Computed values

Formula, Symmetry, Case, Method, Remark, Result
4H-SiC, P63mc, "B on Si's site next to interstitial C, 4H polytype, charge 0, spin 1/2, on the hexagonal site of Si, about Cs symmetry, nucleus: Si with 4 C at 1.87 to 1.94 Å, 2.94 Å from the atom with the most spin, mean of 2 alike", DD-PBE0 on HSE06 geometries, -, net spin on the atom (in its Voronoi cell) 0.034 electrons
monoclinic HfO2, P21/c, "La on Hf's site next to a vacancy of O, charge 0, spin 1/2, on the O site with 3 Hf at a mean 2.08 Å, about C1 symmetry, nucleus: Hf with 7 O at 2.03 to 2.26 Å, 3.52 Å from the atom with the most spin", PBEsol on HSE06 geometries, -, net spin on the atom (in its Voronoi cell) 0.007 electrons
anatase titanium dioxide, "I41/amd, #141", "copper-for-titanium substitution, charge +1, spin 2, about Cs symmetry, nucleus: Ti with 6 O at 1.84 to 2.28 Å, 3.32 Å from the atom with the most spin", DD-PBE0 on HSE06 geometries, "a lower, rearranged state exists", net spin on the atom (in its Voronoi cell) -0.037 electrons
diamond cubic Si, Fd-3m, "interstitial Ti, charge +2, spin 1, about C3v symmetry, nucleus: Si with 4 Si at 2.35 to 2.42 Å and 1 Ti at 2.81 Å, 2.81 Å from the atom with the most spin, mean of 3 alike", PBEsol on HSE06 geometries, -, net spin on the atom (in its Voronoi cell) 0.088 electrons
bixbyite yttrium oxide, -, "nitrogen-for-oxygen substitution, charge 0, spin 1/2, about C1 symmetry, nucleus: Y with 5 O at 2.22 to 2.33 Å and 1 N at 2.42 Å, 2.42 Å from the atom with the most spin", r²SCAN on HSE06 geometries, -, net spin on the atom (in its Voronoi cell) 0.035 electrons
β-Si3N4, P63/m, "Mn on Si's site, charge -1, spin 2, about Cs symmetry, nucleus: Mn with 4 N at 1.85 to 1.93 Å, part of the defect and with the most spin", r²SCAN on HSE06 geometries, -, net spin on the atom (in its Voronoi cell) 3.556 electrons
2H-aluminum nitride, -, "phosphorus-for-nitrogen substitution, charge +1, spin 1/2, about C3v symmetry, nucleus: P with 4 Al at 2.22 to 2.42 Å, part of the defect and with the most spin", DD-PBE0 on HSE06 geometries, -, net spin on the atom (in its Voronoi cell) 0.514 electrons
low quartz (silica), -, "chromium-for-silicon substitution, charge -1, spin 3/2, about C2 symmetry, nucleus: Si with 4 O at 1.58 to 1.63 Å, 3.16 Å from the atom with the most spin, mean of 2 alike", hybrid DFT (HSE06), -, net spin on the atom (in its Voronoi cell) 0.007 electrons; net s spin on the atom (in its PAW sphere) 0.002 electrons; net p spin on the atom (in its PAW sphere) 0.003 electrons; net d spin on the atom (in its PAW sphere) 0.002 electrons
zinc-blende SiGe, F-43m, "vacancy of Ge, an ordered alloy, charge -2, spin 1, about D2d symmetry, nucleus: Si with 4 Ge at 2.40 to 2.44 Å, 4.24 Å from the atom with the most spin, mean of 4 alike", PBEsol on HSE06 geometries, "a lower, rearranged state exists; the state is in doubt", net spin on the atom (in its Voronoi cell) 0.035 electrons
c-indium oxide, -, "fluorine-for-oxygen substitution next to the fluorine interstitial, charge +1, spin 1/2, about C1 symmetry, nucleus: F with 3 In at 2.16 to 2.31 Å, 1 O at 2.39 Å and 1 F at 2.41 Å, part of the defect, 2.39 Å from the atom with the most spin", hybrid DFT (HSE06), -, net spin on the atom (in its Voronoi cell) 0.030 electrons; net p spin on the atom (in its PAW sphere) 0.031 electrons
sinoite (disilicon dinitride oxide), -, "vacant nitrogen site, charge 0, spin 1/2, about C1 symmetry, nucleus: Si with 1 O at 1.62 Å and 2 N at 1.72 to 1.74 Å, with the most spin", DD-PBE0 on HSE06 geometries, "a lower, rearranged state exists; the state is in doubt", net spin on the atom (in its Voronoi cell) 0.404 electrons
monoclinic HZO, "Pc, #7", "vacant oxygen site, polar orthorhombic phase, Hf and Zr in alternate (001) planes, charge -1, spin 1/2, on the O site with 2 Hf and 2 Zr at a mean 2.19 Å, about C1 symmetry, nucleus: Hf with 7 O at 2.04 to 2.23 Å, 3.93 Å from the atom with the most spin", PBEsol on HSE06 geometries, -, net spin on the atom (in its Voronoi cell) 0.004 electrons
α-Al2O3, R-3c, "interstitial Al, charge 0, spin 1/2, about C3 symmetry, nucleus: O with 4 Al at 1.81 to 2.02 Å, 1.81 Å from the atom with the most spin, mean of 3 alike", r²SCAN on HSE06 geometries, the state is in doubt, net spin on the atom (in its Voronoi cell) 0.059 electrons
monoclinic IGZO, "P2/m, #10", "tin-for-gallium substitution next to the fluorine interstitial, Ga and Zn ordered in rows, charge +1, spin 1/2, about Cs symmetry, nucleus: Ga with 5 O at 1.90 to 2.01 Å, 2.01 Å from the atom with the most spin", PBEsol on HSE06 geometries, -, net spin on the atom (in its Voronoi cell) -0.007 electrons